Within DFT-HSE06, the thallium beryllium sulfide Tl$_2$Be$_3$S$_4$ (Ibam) is found to have a computed band gap of 1.87 eV.